Computed values

[DFT-LDA] Pt2VMoSe8 [P2]: net magnetic moment = 0.03 μB per atom
[MVS] CrCuBaAs2 (100) surface [I-4m2], 8.1 Å thick film: net magnetic moment = 0.60 μB per atom
[r2SCAN meta-GGA] Pt7Co [Fm-3m]: net magnetic moment = 0.58 μB per atom
[vdW-DF-C09] FeRh2Pt [I-4m2]: net magnetic moment = 0.88 μB per atom
[HSE06 hybrid DFT] Mn2AuC [R-3m], (11-20) surface, 5.8 Å film: net magnetic moment = 1.72 μB per atom
[r2SCAN+rVV10] PdCoPt6Fe8 [P-1]: net magnetic moment = 1.87 μB per atom
[HSE03] FeCr4Nb5 (110) surface [P4/mmm], 6.5 Å thick film: net magnetic moment = 0.88 μB per atom
[DFT (PBEsol)] Al3NiCo4 (11-20) surface [R3m], 6.5 Å thick film: net magnetic moment = 0.73 μB per atom